Pb4Ge2TeSe5 (space group C2/m) was studied in r²SCAN0 (remark: doubtful: it includes the strain energy of another functional's geometry), where its energy of mixing ΔE_mix (reference states: Pb2GeTe3 and Pb2GeSe3, both in space group Immm) equals 3.653 meV/atom. Pb2GeTe2Se (space group C2/c) was studied in GGA-PBEsol (remark: doubtful: the cell and its end members may not have kept one structure), where its energy of mixing ΔE_mix (reference states: Pb2GeTe3 and Pb2GeSe3, both in space group Immm) equals 6.788 meV/atom. Pb2GeTeSe2 (space group C2/m) was studied in WC (remark: doubtful: it includes the strain energy of another functional's geometry), where its energy of mixing ΔE_mix (reference states: Pb2GeTe3 and Pb2GeSe3, both in space group Immm) equals 3.558 meV/atom.